DFT results

| formula | space group | system | theory | remark | result | expt. |
|---|---|---|---|---|---|---|
| cubic Ge5C3 | #215 | +1% strain applied along the [001] axis | GGA-PBE | - | ρ 5.548 g/cm3; mean nearest-neighbour (NN) spacing 2.110 angstrom; shortest bond length from Ge to its first coordination sphere 2.083 angstrom; d_max from Ge to its first coordination shell 2.295 angstrom; mean transverse strain ε_trans -0.255 % | - |
| orthorhombic BaTiO3 | - | +3% strain applied along the [100] axis | GLLB-SC | - | theoretical direct gap Eg,dir 4.437 eV | unstrained BaTiO3 (tetragonal, P4mm): smallest direct gap 3.05 eV (single crystal, 298 K, from k^2 extrapolation, optical absorption edge) |
| cubic PdFe | #221 | - | SevenNet-l3i5 (machine-learned potential) | not the ground state | formation energy from the elements 0.0 eV/atom | - |
| cubic CaTiO3 | #221 | - | GGA-PBEsol | - | theoretical direct gap Eg,dir 2.303 eV | CaTiO3 (orthorhombic perovskite, Pnma): smallest direct gap 3.5 eV (Gamma-Gamma, approximate) |
| HfWS8 | P422 | - | MACE-MPA-0 (machine-learned potential) | without LO-TO splitting | maximum zone-center phonon frequency (no LO-TO splitting) 300 1/cm | - |
| GaAlAsSb | R3m | +3% biaxial strain in the (0001) plane | GGA-PBEsol | doubtful: the gap is so narrow that the bands may be inverted | conduction-band effective mass 0.11 m_e | - |
| KNaTaNbO6 | Pmmm | -0.8% biaxial strain in the (100) plane | GGA-PBEsol | - | strain energy 2.751 meV per atom; average in-plane stress (σxx + σyy)/2 (tensile > 0) -4.148 GPa | - |
| tetragonal Sc3In2N5 | #139 | - | PW91 | - | average volume per atom 12 A^3/atom | - |